DFT results

| Formula | Symmetry | Theory | Result |
|---|---|---|---|
| Ta2Zn2C | R-3m | DFT (LDA) | density of states within about 0.2 eV of the Fermi energy 0.409 states/eV per atom |
| Ag2CuAsS4 | Ama2 | DFT-PBEsol | density of states within about 0.4 eV of the Fermi energy 0.506 states/eV per atom; relative energy E_rel (reference: I-4 ordering) 79.79 meV per atom |